Computed values

Compound, Space group, System, Functional, Remark, Total magnetization of the cell [μ_B], Maximum local spin moment [μ_B]
Al7As2Sb5, "P1, no. 1", "neutral Sb_Al (site 7 of 7), 42-site supercell", GGA-PBEsol, doubtful, 0.219, 0.031